First-principles data

Calculations on gaseous V(NMe2)3 (name: tris(dimethylamido)vanadium) with binary-encounter-Bethe (BEB) theory on G0W0 levels//ωB97X-D3(BJ) (remark: not checked against measurements) yield a peak total electron-impact ionisation cross-section of 31.6 Å² and an electron energy at which the ionization cross section peaks of 74 eV.

With binary-encounter-Bethe (BEB) theory on G0W0 levels//ωB97X-D3(BJ), we obtain for gaseous GaMe(OMe)2 (name: dimethoxo(methyl)gallium) (remark: this method missed its lab check) a peak total electron-impact ionisation cross-section of 15.9 Å².

Calculations on gaseous Hf(SMe)4 (name: tetrakis(methanethiolato)hafnium) with binary-encounter-Bethe (BEB) theory on G0W0 levels//ωB97X-D3(BJ) (remark: not checked against measurements) yield a peak total electron-impact ionisation cross-section of 34.1 Å² and an electron energy at which the ionization cross section peaks of 64 eV.

Calculations on gaseous Si(NMe2)2(NEtMe) (name: bis(dimethylamido)(ethylmethylamido)silicon) with binary-encounter-Bethe (BEB) theory on G0W0 levels//ωB97X-D3(BJ) (remark: this method missed its lab check) yield a peak total electron-impact ionisation cross-section of 32.8 Å².